Simulation summary

An yttrium–vacancy defect pair (Y_Hf–v_O) in monoclinic HfO2 (space group P21/c) (charge 0, spin 1/2, on the O site with 3 Hf at a mean 2.08 Å, about C1 symmetry, nucleus: Hf with 6 O at 2.03 to 2.22 Å, with the most spin) was studied in PBEsol on HSE06 geometries, where its Voronoi atomic spin population ρ equals 0.278 electrons.

Within GGA-PBEsol, gadolinium-doped HfO2 in the polar Pca2_1 phase, Gd on 6.25% of cation sites with compensating V_O on 1.56% of O sites (film orientation (001), +1% biaxial strain, Hf30Gd2O63 simulation cell, one quasi-random structure) (remark: not checked against measurements) is found to have a lattice parameter a of 5.299 angstrom, a b-axis lattice parameter of 5.086 angstrom and a unit-cell parameter c of 5.043 angstrom.

Within transition-state theory on HSE06-D3(BJ)//r2SCAN+rVV10, the reaction O-H* + MoCp2H2 → O-MoH2(C5H5)* + CpH (MoCp2H2 = bis(cyclopentadienyl)dihydridomolybdenum) on amorphous SiO2 with 4.1 OH/nm² (10 Pa gas pressure, 1.45 nm² cell) (remark: r2SCAN+rVV10 missed its lab check on sticking probabilities; one patch of a glass that a learned potential made; the adsorbed and transition states count from slightly different forms of the surface; the product can fall back, so it assumes a further step that takes 1 s; the reference surface relaxed to a lower form; the slab has a lower form; with estimated vibrations) is found to have a log10(r_net / s⁻¹) per site at 150 °C, competing reactions neglected of -9.6, a log10(r_net / s⁻¹) per site at 250 °C, competing reactions neglected of -8.0, a log10(r_net / s⁻¹) per site at 350 °C, competing reactions neglected of -6.3 and a log10(r_net / s⁻¹) per site at 450 °C, competing reactions neglected of -5.0.

the cleavage of adsorbed Si2Cl6 into 2 surface-bound SiCl3 fragments on the silicon-terminated (011) surface of PtSi (unit cell with b < a < c) was studied in rev-vdW-DF2 (remark: this method missed its lab check; DFT didn't follow the whole path), where its forward barrier Ea,fwd, referenced to the adsorbed reactant equals 0.45 eV and its transition-state energy relative to the gas-phase reactant equals -0.05 eV.